- a-In–Ga–Zn–O with cation ratio In:Ga:Zn = 1:2:1, O atom (bonded to 2 In and 1 Ga; 3.38 Å from the defect) at interstitial H (charge -1; as H on metal; nearest metals In at 1.8 Å, In at 2.6 Å, In at 3.2 Å, In at 3.4 Å and Ga at 3.4 Å): DFT-r2SCAN (remark: not checked against measurements; a learned potential made the glass; usually not the lowest form at this charge; without the cell's charged background, about 0.2 eV higher per unit of positive charge; with the core hole its sign may differ) initial-state contribution to the O 1s binding energy shift from the average over O atoms in the defect-free film -0.16 eV, initial-state O 1s core-level shift (CLS) from the same atom's binding energy in the pristine structure 0.18 eV
- am-InGaZnO4, O atom (neighbours Ga at 1.88 Å (which has 4 O), Zn at 2.02 Å (3 O), Zn at 2.06 Å (5 O), In at 2.34 Å (3 O); 2.62 Å from the defect) at an O vacancy (charge 0; the missing O was bonded to 1 In, 1 Ga and 1 Zn; nearest metals In at 1.6 Å, Ga at 1.6 Å, Zn at 2.7 Å, Zn at 3.1 Å and Ga at 3.4 Å): DFT-r2SCAN (remark: not checked against measurements; a learned potential made the glass; with the core hole its sign may differ) initial-state contribution to the O 1s binding energy shift from the average over O atoms in the defect-free film 0.52 eV, initial-state O 1s core-level shift (CLS) from the same atom's binding energy in the pristine structure 0.62 eV